DFT results

With r²SCAN ΔSCF on HSE06 geometries, we obtain for a Si atom (bonded to 3 Si at 2.35 to 2.40 Å; 2.1 Å from the defect's centre; 7.6 Å into the Si from the other interface) at a Si vacancy (charge -1; spin moment 1 μB; 7.5 Å into the Si from the interface) in a stack of Si₀.₇₅Ge₀.₂₅ biaxially strained to match the underlying Si(001) substrate (remark: atoms' shifts narrowly missed their lab check; one small model of the interface; the mean of any spin-split line; includes a move of the unpaired electrons, which photoemission may not show; the frozen core made Si's shifts 12% too large in test molecules; includes this model's interface dipole) an EB(Si 2p) − ⟨EB⟩(Si 2p inside defect-free Si₀.₇₅Ge₀.₂₅) of -0.99 eV.
With r²SCAN ΔSCF, we obtain for a scandium–silicon defect pair (ScSi–SiC) in 4H-silicon carbide (4H polytype, charge +3, on the Si site with 4 C at 1.88 to 1.89 Å and the C site with 4 Si at 1.89 Å, atom: Si with 4 C at 1.82 to 1.91 Å, 1 Sc at 2.30 Å and 3 Si at 2.40 to 2.44 Å, part of the defect) (remark: such values missed their lab check; the frozen core may make Si's shifts 10 to 20% too large) a Si 2p BE shift referenced to the mean over Si sites in the pristine host of 1.89 eV, an initial-state contribution to the Si 2p core-level shift relative to the average over Si sites in the perfect crystal of 2.07 eV and a screening contribution to the Si 2p binding-energy shift vs. the silicon site average in the pristine crystal of -0.18 eV.
Calculations on a Si atom (bonded to 1 Si at 2.36 Å and 2 Ge at 2.39 to 2.56 Å; 2.0 Å from the defect's centre; 3.5 Å into the Si0.5Ge0.5 from the interface) at a Ge vacancy (charge 0; 2.1 Å into the Si0.5Ge0.5 from the interface) in a stack of pseudomorphic Si0.5Ge0.5 on Si(001) with HSE06 ΔSCF (remark: atoms' shifts narrowly missed their lab check; one small model of the interface; the frozen core made Si's shifts 12% too large in test molecules) yield a Si 2p binding energy shift with respect to the same atom without the defect of 0.10 eV.
Calculations on a Si atom (bonded to 1 H at 1.74 Å and 3 C at 1.81 to 1.86 Å; bonded to the added H; 1.4 Å into the 4H-SiC from the interface) at interstitial H (charge +1; 2.9 Å into the 4H-SiC from the interface) in a stack of SiO₂/4H-SiC(11̄00) with HSE06 ΔSCF (remark: atoms' shifts narrowly missed their lab check; one small model of the interface; the frozen core made Si's shifts 12% too large in test molecules) yield a ΔBE(Si 2p) vs. the interior average of defect-free 4H-SiC of 1.81 eV.